First-principles data

The (110) surface of Ti3MoN4 [Pm-3m] (ending in half a plane of Ti2N2 over TiMoN2) was studied in r²SCAN, where its tensile surface stress averaged over directions equals 4.3 N/m.

the (011) SrZn$_{2}$ surface [#74] (terminated by Sr over Zn) was studied in r²SCAN, where its tensile surface stress averaged over directions equals 0.9 N/m.

Within r²SCAN, the (211) CuPdOSe surface [#129] (terminated by a half-occupied layer of Cu over PdO) is found to have a tensile surface stress averaged over directions of 1.0 N/m.

Within r²SCAN+rVV10, the (20-1) surface of Zr5Te8 [C2/m] (ending in half a plane of Zr over 4 Te) is found to have a tensile surface stress averaged over directions of -0.1 N/m.

the (101) BaSr$_{3}$Ti$_{4}$O$_{12}$ surface [#123] (terminated by a half-occupied layer of SrO over TiO$_{2}$, SrO, TiO$_{2}$ and BaO) was studied in r²SCAN, where its tensile surface stress averaged over directions equals 0.5 N/m.

the (101) L10 TiGa surface (terminated by TiGa over TiGa) was studied in r²SCAN, where its tensile surface stress averaged over directions equals 1.9 N/m.

Within r²SCAN, the (111) thiospinel nickel cobalt sulphide surface (terminated by a half-occupied layer of Co over S) is found to have a tensile surface stress averaged over directions of -2.4 N/m.

Within r²SCAN, the (100) surface of VFeSb [F-43m] (ending in half a plane of Fe over VSb) is found to have a tensile surface stress averaged over directions of -0.5 N/m.

the (0001) Ba$_{5}$As$_{3}$ surface [#193] (terminated by a half-occupied layer of Ba over Ba$_{3}$As$_{3}$) was studied in r²SCAN+rVV10, where its tensile surface stress averaged over directions equals 0.0 N/m.

the (102) SrZn$_{4}$Ge$_{3}$ surface [#123] (terminated by Zn over Ge) was studied in r²SCAN, where its tensile surface stress averaged over directions equals 1.4 N/m.

Within r²SCAN+rVV10, the (011) Sn$_{3}$Te$_{2}$S surface [#71] (terminated by a half-occupied layer of Sn over Te, Sn and S) is found to have a tensile surface stress averaged over directions of 0.7 N/m.

Within r²SCAN, the (0001) bismuth sulphate surface [#148] (terminated by BiO$_{3}$ over S$_{3}$O$_{3}$) is found to have a tensile surface stress averaged over directions of 0.2 N/m.

orthorhombic DyPd2Ga (001) [Pnma] (outermost layer 2 Pd, subsurface DyGa) was studied in r²SCAN, where its tensile surface stress averaged over directions equals 0.7 N/m.

Within r²SCAN, the (101) LaScSi surface [#139] (terminated by a half-occupied layer of Sc over La) is found to have a tensile surface stress averaged over directions of 1.4 N/m.

the (010) Mg$_{2}$Cu surface [#70] (terminated by Mg over Mg$_{2}$Cu$_{2}$) was studied in r²SCAN, where its tensile surface stress averaged over directions equals 0.7 N/m.

the (010) CoGaAl$_{2}$ surface [#63] (terminated by Ga over 2 Al) was studied in r²SCAN, where its tensile surface stress averaged over directions equals 3.0 N/m.

the (112) LuPt$_{2}$Si$_{2}$ surface [#129] (terminated by PtSi over Lu$_{2}$Pt$_{2}$Si$_{2}$) was studied in r²SCAN, where its tensile surface stress averaged over directions equals 2.7 N/m.

the (100) PbLa$_{3}$I$_{3}$ surface [#214] (terminated by LaI over PbLaI) was studied in r²SCAN+rVV10, where its tensile surface stress averaged over directions equals 0.4 N/m.

Within r²SCAN, the (001) LaOs$_{2}$Si$_{2}$ surface [#139] (terminated by a half-occupied layer of La over Si) is found to have a tensile surface stress averaged over directions of 0.4 N/m.

the (110) Heusler ScPd$_{2}$Al surface (terminated by ScPd$_{2}$Al over ScPd$_{2}$Al) was studied in r²SCAN, where its tensile surface stress averaged over directions equals 2.2 N/m.

the (100) W$_{2}$MoCoB$_{3}$ surface [#63] (terminated by W$_{2}$MoCoB$_{3}$ over W$_{2}$MoCoB$_{3}$) was studied in r²SCAN, where its tensile surface stress averaged over directions equals 3.1 N/m.

the (010) Ba$_{3}$Zn$_{4}$Ge$_{4}$ surface [#71] (terminated by Ba$_{3}$Zn$_{4}$Ge$_{4}$ over Ba$_{3}$Zn$_{4}$Ge$_{4}$) was studied in r²SCAN, where its tensile surface stress averaged over directions equals 0.3 N/m.

the (100) Mn(PO$_{4}$)F surface [#2] (terminated by a half-occupied layer of Mn over F) was studied in r²SCAN+U, where its tensile surface stress averaged over directions equals -1.3 N/m.

Within r²SCAN, the (20$\bar{1}$) Sr$_{2}$Cu$_{2}$ZrSe$_{5}$ surface [#12] (terminated by a half-occupied layer of ZrSe$_{2}$ over Cu) is found to have a tensile surface stress averaged over directions of -0.5 N/m.

the (130) Ba$_{2}$MgAs$_{2}$ surface [#36] (terminated by Ba over Mg) was studied in r²SCAN+rVV10, where its tensile surface stress averaged over directions equals 0.5 N/m.

the (10$\bar{1}$0) PdPt$_{3}$Cu$_{2}$ surface [#164] (terminated by PtCu over PdPt) was studied in r²SCAN, where its tensile surface stress averaged over directions equals 1.6 N/m.

the (0001) LaZnSn surface [#194] (terminated by a half-occupied layer of La over Sn) was studied in r²SCAN, where its tensile surface stress averaged over directions equals -0.2 N/m.

Within r²SCAN, the (201) surface of Sc2MgSi2 [P4/mbm] (ending in Si over Sc) is found to have a tensile surface stress averaged over directions of 1.0 N/m.

Within r²SCAN, the (001) ScRh$_{2}$Ge surface [#139] (terminated by a half-occupied layer of Rh over ScGe) is found to have a tensile surface stress averaged over directions of 1.1 N/m.

Within r²SCAN, the (001) Sc$_{4}$ZrO surface [#15] (terminated by a half-occupied layer of Zr over Sc) is found to have a tensile surface stress averaged over directions of 0.7 N/m.

Within r²SCAN, the (0001) CaIr$_{2}$P$_{2}$ surface [#154] (terminated by a half-occupied layer of CaIr over P) is found to have a tensile surface stress averaged over directions of 0.5 N/m.

The (10-10) surface of 4H-Ag [P63/mmc] (ending in Ag over 2 Ag) was studied in r²SCAN, where its tensile surface stress averaged over directions equals 1.0 N/m.